Calculated properties

Crystal, Symmetry, Functional, Bulk modulus [GPa]
Cd(N2H5)2(SO4)2, P-1, r²SCAN+rVV10, 42
C4H14Cl2NO8Sm, P21, r²SCAN+rVV10, 24